DFT results

Task: estimate the transition-state theory on PBE0-D3(BJ) result for the gas-phase reaction SiH3(NHMe) → SiH2 + MeNH2 (remark: not checked against measurements; the saddle lies below the separated products).
Answer: log10 of the HPL rate constant k∞ in s⁻¹ at 200 °C -17.4, log10 of the HPL rate constant k∞ in s⁻¹ at 300 °C -12.0 and log10 of the HPL rate constant k∞ in s⁻¹ at 400 °C -8.3

Q: What does LAK on r2SCAN geometries give for an O atom (bonded to 3 In and 1 Zn; 2.98 Å from the defect) at interstitial H (charge +1; as a hydroxyl; nearest metals Zn at 2.4 Å, Zn at 2.5 Å, In at 2.8 Å, Ga at 3.0 Å and In at 3.1 Å) in amorphous 2:1:2 indium-gallium-zinc oxide (remark: such values missed their lab check; a learned potential made the glass)?
A: The ¹⁷O quadrupole coupling C_Q (eQV_zz/h) is -3.04 MHz.